Calculations on C26H32F2S2 (P-1, #2) with r²SCAN+rVV10 yield a bulk modulus of 12 GPa. Calculations on ordered Ta0.5Nb0.5Sb2 (Cm, #8) with r²SCAN yield a bulk modulus of 106 GPa.